- ZnS2 (Pa-3): HSE06, of the electrons alone, at long wavelengths Δn 0.000, n 2.621
- Sr2SiB2O7 (P-421m): r2SCAN, of the electrons alone, at long wavelengths Δn 0.011, n 1.730